Within r²SCAN, O8Ti3Zn2 (C2/m) is found to have a unit-cell edge length a of 10.19 Å, a unit-cell edge length b of 6.000 Å and a c-axis length of 5.073 Å.
Within PBEsol, AuCoSn6 (R-3) is found to have a ΔHf of -0.05 eV atom⁻¹.
The (110) surface of Pb4Se3Te (P4/mmm) (6.2 Å film) was studied in PBEsol, where its E_surf equals 0.17 J m⁻².
The point defect Ru_Zn in stannite Cu2S4SnZn (1 in 5) was studied in r2SCAN+rVV10, where its substitution energy E_sub equals 2.84 eV.
The point defect Al_Mn in MnNa2O4Sn (P2/m) (1 in 4) was studied in PBEsol, where its unit-cell edge length a equals 5.460 Å, its unit-cell edge length b equals 3.175 Å, its c-axis length equals 5.740 Å, its mean dopant–neighbour distance over the 6 closest atoms equals 1.991 Å and its change in average atomic volume equals -0.634 %.
Within r²SCAN, LaNiO4Sr (Cmcm) is found to have a density of electronic states g(E) within roughly 0.4 eV on either side of the Fermi level of 0.161 states/eV per atom.
Within r²SCAN, the point defect I_Cl (3-fold site) in BeCl3Cs (C2/m) (1 in 18) is found to have a substitution energy E_sub of 1.32 eV.
FeIrTi2 (P4/mmm) was studied in PET-OMat-S (machine-learned potential), where its ΔHf equals -0.64 eV atom⁻¹.
Within r²SCAN, the (100) facet of AlAsIn4Sb4 (Imm2) (9.0 Å film) is found to have an E_surf of 0.49 J m⁻².
LiVF4 (Cmmm) was studied in WC, where its longitudinal sound velocity vl (polycrystalline) equals 5.680 km s⁻¹, its S-wave velocity of the polycrystalline material equals 3.201 km s⁻¹ and its ΘD (elastic) equals 478.3 K.
Within LDA, the (100) surface of ScPtIn2 (I4/mmm) (4.5 Å film) is found to have a calculated band-gap energy of 0.00 eV.
Within HSE12, the (11-20) facet of CaHPZn (R-3m) (9.9 Å film) is found to have a calculated smallest direct gap of 2.184 eV.
P substituting for C in YRu2Zn2C (P4/mmm) (1 in 4) was studied in AM05, where its density of electronic states g(E) within roughly 0.4 eV on either side of the Fermi level equals 0.398 states/eV per atom.
Within r²SCAN, Na substituting for Sr (20-fold site) in Sr3Pd7In2 (R-3m) (1 in 12) is found to have a substitution energy E_sub of 0.70 eV.
The (311) facet of CrIr3 (Pm-3m) (3.4 Å film) was studied in r²SCAN (remark: doubtful), where its magnetization M equals 0.49 Bohr magnetons per atom.
Sn3InGe11C3 (P1) (close pair) was studied in HSE06 (remark: doubtful: it includes the strain energy of another functional's geometry), where its energy change ΔE on forming the pair from isolated defects equals -0.359 eV.
The (010) facet of C2OTi3 (C2/m) (4.5 Å film) was studied in HISS, where its calculated band-gap energy equals 0.00 eV.
The (110) facet of Ga2InSb3 (Cmc2_1) (4.3 Å film) was studied in PBEsol, where its E_surf equals 0.41 J m⁻².
AsCdCs (P4/nmm) was studied in PBEsol, where its compression modulus equals 21 GPa.
The (11-20) surface of PdNiCu2 (R-3m) (5.2 Å film) was studied in PBEsol, where its magnetization M equals 0.12 Bohr magnetons per atom.
The point defect O_N in GaInNSb (Pmn2_1) (1 in 8) was studied in r²SCAN, where its unit-cell edge length a equals 3.895 Å, its unit-cell edge length b equals 6.820 Å, its c-axis length equals 6.444 Å, its mean distance between the dopant and the closest atom equals 1.927 Å and its change in average atomic volume equals 0.889 %.
Within r²SCAN, Ge substituting for Al in InGaAlSb3 (Amm2) (1 in 4) is found to have a substitution energy E_sub of 0.37 eV.
Within LDA, Pb substituting for In in AgInPtO4 (Imma) (1 in 4) (remark: doubtful) is found to have a total spin magnetic moment of the cell of 0.002 μB and a highest spin magnetic moment among all atomic sites of 0.000 μB.
The neutral point defect Ag_Pd (site 1 of 4) in Ag2Pd9Sc (P4/mmm) (24-atom cell, from the pure elements) was studied in HSE06 (remark: doubtful: it includes the strain energy of another functional's geometry), where its formation enthalpy equals 0.60 eV.